According to GGA-PBEsol, Ni₂MnPt₆Fe₃ [C2/m] (remark: not the ground state) has an average distance d_avg from Ni to the 12 nearest atoms of 2.660 Å and an average distance d_avg from Mn to the 12 nearest atoms of 2.674 Å.
According to GGA-PBEsol, Fe₃Ni₂Co [C2/m] has an average distance d_avg from Ni to the 12 nearest atoms of 2.478 Å and an average distance d_avg from Co to the 12 nearest atoms of 2.481 Å.
At the r²SCAN level, Pd₃Ni₃Ti₂ [C222] shows an average distance d_avg from Ni to the 12 nearest atoms of 2.650 Å.
According to r²SCAN, Pt₃Ni₄Co₂ [C2/m] has an average distance d_avg from Ni to the 12 nearest atoms of 2.592 Å and an average distance d_avg from Co to the 12 nearest atoms of 2.588 Å.
At the GGA-PBEsol level, NiCu₅Co₂ [P2/m] shows an average distance d_avg from Ni to the 12 nearest atoms of 2.489 Å and an average distance d_avg from Cu to the 12 nearest atoms of 2.492 Å.
According to GGA-PBEsol, Ni₃CoMn [Cm] has an average distance d_avg from Ni to the 12 nearest atoms of 2.475 Å and an average distance d_avg from Co to the 12 nearest atoms of 2.475 Å.
According to r²SCAN, Ga₂Ni₃Fe₃ [Fmmm] has an average distance d_avg from Ni to the 12 nearest atoms of 2.562 Å.
At the r²SCAN level, Nb2Co3Ni3 [C222] shows an average distance d_avg from Ni to the 12 nearest atoms of 2.583 Å.